Crystal, Space group, Theory, Result
Ti4Si2N7, P-3m1, DFT (PBEsol), mass per unit volume 4.48 g/cm³; formation energy ΔE_cp relative to the most competing phases 52 meV atom⁻¹; D(E_F) 0.25 per eV per atom
SnBiPSe, R3m, DFT (r2SCAN), mass per unit volume 6.79 g/cm³; formation energy ΔE_cp relative to the most competing phases 40 meV atom⁻¹; cohesive energy of the solid 3.05 eV/atom; D(E_F) 0.04 per eV per atom
LaMgCo, Cmcm, DFT (r2SCAN), mass per unit volume 5.04 g/cm³; formation energy ΔE_cp relative to the most competing phases 77 meV atom⁻¹; cohesive energy of the solid 3.48 eV/atom; D(E_F) 0.43 per eV per atom
Pt3Ge2, C2/m, DFT (PBEsol), mass per unit volume 14.60 g/cm³; formation energy ΔE_cp relative to the most competing phases 93 meV atom⁻¹; D(E_F) 0.41 per eV per atom
VMo7, P4/mmm, DFT (r2SCAN), mass per unit volume 9.78 g/cm³; formation energy ΔE_cp relative to the most competing phases 1 meV atom⁻¹; cohesive energy of the solid 5.55 eV/atom; D(E_F) 0.48 per eV per atom
Ag3Sc2V3O12, Ia-3d, DFT (r2SCAN), mass per unit volume 4.92 g/cm³; formation energy ΔE_cp relative to the most competing phases 16 meV atom⁻¹; cohesive energy of the solid 5.61 eV/atom
beta1-NiZn, P4/mmm, r2SCAN-L, mass per unit volume 8.74 g/cm³; D(E_F) 0.29 per eV per atom
SmAc3Be4O10, P1, DFT (r2SCAN), mass per unit volume 7.97 g/cm³; formation energy ΔE_cp relative to the most competing phases 21 meV atom⁻¹
CsSn2I5, Cmmm, r2SCAN+rVV10, mass per unit volume 4.69 g/cm³; formation energy ΔE_cp relative to the most competing phases 43 meV atom⁻¹; cohesive energy of the solid 2.67 eV/atom
Te3SeO8, P-1, r2SCAN+D4, mass per unit volume 5.55 g/cm³; formation energy ΔE_cp relative to the most competing phases -5 meV atom⁻¹
Na4TeO5, P-1, DFT (r2SCAN), mass per unit volume 4.10 g/cm³; formation energy ΔE_cp relative to the most competing phases -80 meV atom⁻¹; cohesive energy of the solid 3.78 eV/atom
Na2PbNiO4, C2/m, r2SCAN+U, mass per unit volume 6.64 g/cm³; formation energy ΔE_cp relative to the most competing phases 24 meV atom⁻¹
Cs2HgGe2, C2/m, r2SCAN+rVV10, mass per unit volume 4.92 g/cm³; formation energy ΔE_cp relative to the most competing phases 204 meV atom⁻¹; cohesive energy of the solid 2.18 eV/atom
kieserite-type CoSeO4·H2O, -, r2SCAN+U, mass per unit volume 3.80 g/cm³; formation energy ΔE_cp relative to the most competing phases -27 meV atom⁻¹
CsGaSe2-mC64, C2/c, r2SCAN+rVV10, mass per unit volume 4.75 g/cm³; formation energy ΔE_cp relative to the most competing phases -63 meV atom⁻¹; cohesive energy of the solid 3.47 eV/atom
Co2AlRh3S8, R-3m, r2SCAN+rVV10, mass per unit volume 4.99 g/cm³; formation energy ΔE_cp relative to the most competing phases -11 meV atom⁻¹; cohesive energy of the solid 4.72 eV/atom
NaP4N7, C2/c, r2SCAN+rVV10, mass per unit volume 3.11 g/cm³; formation energy ΔE_cp relative to the most competing phases -47 meV atom⁻¹; cohesive energy of the solid 4.74 eV/atom
Y2Tc3Si, P63/mmc, r2SCAN+rVV10, mass per unit volume 7.78 g/cm³; formation energy ΔE_cp relative to the most competing phases 37 meV atom⁻¹; cohesive energy of the solid 5.97 eV/atom; D(E_F) 0.62 per eV per atom
ScHf3C4, Cmmm, DFT (r2SCAN), mass per unit volume 10.42 g/cm³; cohesive energy of the solid 7.61 eV/atom; D(E_F) 0.274 per eV per atom
KScS2, R-3m, r2SCAN+rVV10, mass per unit volume 2.71 g/cm³; formation energy ΔE_cp relative to the most competing phases -102 meV atom⁻¹; cohesive energy of the solid 4.88 eV/atom
Li3Bi3Te2O12, Ia-3d, DFT (r2SCAN), mass per unit volume 7.31 g/cm³; formation energy ΔE_cp relative to the most competing phases -17 meV atom⁻¹; cohesive energy of the solid 4.04 eV/atom
BaSrAgInP2H2, Pmna, DFT (r2SCAN), mass per unit volume 5.08 g/cm³; formation energy ΔE_cp relative to the most competing phases 42 meV atom⁻¹; cohesive energy of the solid 3.24 eV/atom
Ba3PbNiCrRe2O12, R3m, DFT (r2SCAN), mass per unit volume 8.44 g/cm³; formation energy ΔE_cp relative to the most competing phases 40 meV atom⁻¹; cohesive energy of the solid 5.52 eV/atom; D(E_F) 0.43 per eV per atom
LiCu2, Fd-3m, DFT (r2SCAN), mass per unit volume 5.57 g/cm³; formation energy ΔE_cp relative to the most competing phases -13 meV atom⁻¹; cohesive energy of the solid 3.16 eV/atom; D(E_F) 0.32 per eV per atom